Calculations on the aqueous equilibrium [Ce(H2O)9]⁴⁺ + C2H4NO2⁻ ⇌ [Ce(C2H5NO2)(OH)(H2O)5]³⁺ + 3 H2O (ligand, in any protonation state: glycinate) with PBE0-D3(BJ)/SMD//B3LYP-D4 with 12 explicit outer waters (remark: the same calculation in ωB97M-V/SMD missed its lab check; the method's mean absolute error on like measurements is 2.2 log units) yield a log K for binding at 25 °C of 15.8.
With ωB97X-D3(BJ), we obtain for gaseous Rh(NMe2)2⁺ (singlet, cation of: bis(dimethylamido)rhodium) (remark: a ground state's spin is unsure) a distance from central Rh to ligand N of 1.865 Å and a nitrogen–rhodium–nitrogen angle of 129 °.